Simulation summary

Compound, Symmetry, Case, Method, Remark, Result
WSi2, I4/mmm, "C11b structure, under a constant hydrostatic tension of 2 GPa, in shear on (110) along [1-11], other stresses relaxed, stress and strain counted from the hydrostatic state", r2SCAN, -, ΔH_strain at 21% shear strain 312.2 meV atom⁻¹; ΔH_strain at 24.5% shear strain 398.3 meV atom⁻¹; ΔH_strain at 28% shear strain 483.3 meV atom⁻¹
GaAs, F-43m, "constant hydrostatic P = 8 GPa, tension ∥ [111], other σij relaxed, σ and ε referenced to the state under P alone", r2SCAN, -, strain enthalpy at 25% tensile strain 481.5 meV atom⁻¹
Al, Fm-3m, "under a constant hydrostatic pressure of 8 GPa, in tension along [111], other stresses relaxed, stress and strain counted from the hydrostatic state", r2SCAN, -, strain enthalpy at 1% tensile strain 0.8 meV atom⁻¹; strain enthalpy at 2.5% tensile strain 4.8 meV atom⁻¹; strain enthalpy at 5% tensile strain 18.0 meV atom⁻¹; strain enthalpy at 7.5% tensile strain 38.3 meV atom⁻¹; strain enthalpy at 10% tensile strain 64.6 meV atom⁻¹; strain enthalpy at 12.5% tensile strain 95.6 meV atom⁻¹
Ru, P63/mmc, "sheared along [1-100] on the (0001) plane with hydrostatic pressure held at 4 GPa, remaining stresses relaxed, stress and strain referenced to the hydrostatically compressed crystal", r2SCAN, -, ΔH_strain at 1.4% shear strain 1.7 meV atom⁻¹; ΔH_strain at 3.5% shear strain 10.4 meV atom⁻¹; ΔH_strain at 7% shear strain 40.6 meV atom⁻¹; ΔH_strain at 10.5% shear strain 86.2 meV atom⁻¹; ΔH_strain at 12.2% shear strain 112.4 meV atom⁻¹; ΔH_strain at 14% shear strain 139.3 meV atom⁻¹
Mo, Im-3m, "uniaxial tension along [100] superimposed on a constant hydrostatic tensile stress of 2 GPa, other stress components relaxed, stress and strain relative to the hydrostatic state", r2SCAN, -, strain enthalpy at 15% tensile strain 297.6 meV atom⁻¹
W, Im-3m, "constant hydrostatic P = 4 GPa, tension ∥ [111], other σij relaxed, σ and ε referenced to the state under P alone", r2SCAN, -, strain enthalpy at 1% tensile strain 2.0 meV atom⁻¹; strain enthalpy at 2.5% tensile strain 11.9 meV atom⁻¹; strain enthalpy at 5% tensile strain 43.1 meV atom⁻¹; strain enthalpy at 7.5% tensile strain 90.0 meV atom⁻¹; strain enthalpy at 10% tensile strain 148.5 meV atom⁻¹; strain enthalpy at 12.5% tensile strain 215.6 meV atom⁻¹
AlN, P63mc, "wurtzite structure, under a constant hydrostatic pressure of 8 GPa, in tension along [0001], other stresses relaxed, stress and strain counted from the hydrostatic state", r2SCAN, -, strain enthalpy at 15% tensile strain 251.2 meV atom⁻¹; strain enthalpy at 17.5% tensile strain 329.5 meV atom⁻¹; strain enthalpy at 20% tensile strain 408.7 meV atom⁻¹; strain enthalpy at 22.5% tensile strain 482.9 meV atom⁻¹
Cu, Fm-3m, "constant hydrostatic P = 4 GPa, tension ∥ [100], other σij relaxed, σ and ε referenced to the state under P alone", r2SCAN, -, strain enthalpy at 1% tensile strain 0.3 meV atom⁻¹; strain enthalpy at 2.5% tensile strain 2.1 meV atom⁻¹; strain enthalpy at 5% tensile strain 8.7 meV atom⁻¹; strain enthalpy at 7.5% tensile strain 20.1 meV atom⁻¹
Ge, Fd-3m, "under a constant hydrostatic tension of 2 GPa, in tension along [111], other stresses relaxed, stress and strain counted from the hydrostatic state", r2SCAN, -, strain enthalpy at 1% tensile strain 1.1 meV atom⁻¹; strain enthalpy at 2.5% tensile strain 6.4 meV atom⁻¹; strain enthalpy at 5% tensile strain 24.1 meV atom⁻¹; strain enthalpy at 7.5% tensile strain 51.3 meV atom⁻¹; strain enthalpy at 10% tensile strain 85.9 meV atom⁻¹; strain enthalpy at 12.5% tensile strain 126.1 meV atom⁻¹
InP, F-43m, "uniaxial tension along [100] superimposed on a constant hydrostatic tensile stress of 2 GPa, other stress components relaxed, stress and strain relative to the hydrostatic state", r2SCAN, -, strain enthalpy at 1% tensile strain 0.5 meV atom⁻¹; strain enthalpy at 2.5% tensile strain 3.2 meV atom⁻¹; strain enthalpy at 5% tensile strain 13.0 meV atom⁻¹; strain enthalpy at 7.5% tensile strain 29.5 meV atom⁻¹; strain enthalpy at 10% tensile strain 53.0 meV atom⁻¹; strain enthalpy at 12.5% tensile strain 83.4 meV atom⁻¹
RuAl, Pm-3m, "under a constant hydrostatic pressure of 4 GPa, in tension along [100], other stresses relaxed, stress and strain counted from the hydrostatic state", r2SCAN, -, strain enthalpy at 15% tensile strain 175.7 meV atom⁻¹; strain enthalpy at 16.4% tensile strain 203.8 meV atom⁻¹; strain enthalpy at 17.5% tensile strain 227.0 meV atom⁻¹; strain enthalpy at 18.1% tensile strain 239.2 meV atom⁻¹; strain enthalpy at 18.8% tensile strain 251.1 meV atom⁻¹; strain enthalpy at 20% tensile strain 273.6 meV atom⁻¹
C, Fd-3m, "uniaxial tension along [100] superimposed on a constant hydrostatic tensile stress of 2 GPa, other stress components relaxed, stress and strain relative to the hydrostatic state", r2SCAN, -, strain enthalpy at 1% tensile strain 1.9 meV atom⁻¹; strain enthalpy at 2.5% tensile strain 11.6 meV atom⁻¹; strain enthalpy at 5% tensile strain 46.0 meV atom⁻¹; strain enthalpy at 7.5% tensile strain 101.6 meV atom⁻¹; strain enthalpy at 10% tensile strain 177.2 meV atom⁻¹; strain enthalpy at 12.5% tensile strain 271.2 meV atom⁻¹
TiN, Fm-3m, "constant hydrostatic P = 8 GPa, tension ∥ [100], other σij relaxed, σ and ε referenced to the state under P alone", r2SCAN, past the first instability in r2SCAN, strain enthalpy at 10% tensile strain 128.6 meV atom⁻¹; strain enthalpy at 12.5% tensile strain 182.4 meV atom⁻¹; strain enthalpy at 15% tensile strain 238.2 meV atom⁻¹; strain enthalpy at 17.5% tensile strain 293.9 meV atom⁻¹; strain enthalpy at 20% tensile strain 348.1 meV atom⁻¹
Rh, Fm-3m, "shear plane (111), shear direction [11-2], isotropic tension held at 2 GPa, remaining stresses relaxed, with the hydrostatically expanded crystal as the stress and strain reference", r2SCAN, -, ΔH_strain at 17.5% shear strain 129.1 meV atom⁻¹